Calculated properties

cobalt aluminide (space group Pm3̄m, no. 221), under uniaxial tension along [100], all other stress components relaxed by r2SCAN (remark: run without spin, though a magnetic state lies lower at the highest stress) → true stress σ at a tensile strain of 15% 19.7 GPa, true stress σ at a tensile strain of 17.5% 20.5 GPa, true stress σ at a tensile strain of 20% 21.2 GPa, true stress σ at a tensile strain of 22.5% 22.2 GPa, true stress σ at a tensile strain of 25% 23.5 GPa
copper (space group Fm3̄m, no. 225), under uniaxial tension along [211], all other stress components relaxed by PBEsol (remark: past the first instability in r2SCAN) → true stress σ at a tensile strain of 10% 12.4 GPa, true stress σ at a tensile strain of 12.5% 13.9 GPa, true stress σ at a tensile strain of 15% 14.8 GPa, true stress σ at a tensile strain of 17.5% 15.3 GPa, true stress σ at a tensile strain of 20% 15.4 GPa, true stress σ at a tensile strain of 22.5% 15.2 GPa